Compound	Space group	Functional	Average electron effective mass [m_0]
FrTlO	C2/m	r2SCAN+rVV10	0.37
SrAgScSe3	C2/m	r2SCAN	0.58
C15H18ClNO2	P-1	r2SCAN+rVV10	5.70
TiO(IO3)2	Cmc21	r2SCAN+rVV10	1.40
Cs2Na2NpS4	C2/m	r2SCAN+rVV10	8.40
GdDyZn2As2O2	P4mm	r2SCAN	0.40
tantalum(IV) selenide	Fmm2	r2SCAN+rVV10	1.70
C16H18NO3P	P-1	r2SCAN+rVV10	8.30
PbMgMnBr6	P-31c	r2SCAN+U+rVV10	0.87
Ba2ZnBiAs	P2_1/m	r2SCAN+rVV10	0.38
CsNbS6	Cc	r2SCAN+rVV10	3.80
Ba4Nd2Cu2O9	P-4n2	r2SCAN	3.30
bismuth tetroxide	Pmc2_1	r2SCAN	1.30
FrICl6	R-3m	r2SCAN+rVV10	1.20
Ba2CaS3	Immm	r2SCAN+rVV10	0.45
C8H5FeNO2S	P-1	r2SCAN+rVV10	10.00
Cs2CrTe3O12	R-3m	r2SCAN	1.90
Mg3V2O8	Cmce	r2SCAN	7.60
rubidium hexafluorotungstate(V)	P-1	r2SCAN+U	18.00
Ba2DyNbO6	Fm-3m	r2SCAN	0.75
BaLuCuTe2Se	Cmcm	r2SCAN+rVV10	0.44
Pb2CdO2Cl2	C2/m	r2SCAN+rVV10	0.53
BiTa7O19	P-6c2	r2SCAN	3.90
CuNpF6	I4/m	r2SCAN	4.60
LiTiCoSn	F-43m	r2SCAN	3.80
La2SbN	Pnma	r2SCAN+rVV10	0.41
double perovskite Cs2NaSmCl6	-	r2SCAN+rVV10	1.70
KUO(PO4)	C2/c	r2SCAN+U	6.90
Zn3Si4O10(OH)2	P-1	r2SCAN+rVV10	0.46
WTe3O12	P2	r2SCAN	0.62
Mg2AsI	R-3m	r2SCAN+rVV10	0.28
Tl3CoBr5	I4/mcm	r2SCAN+U+rVV10	5.40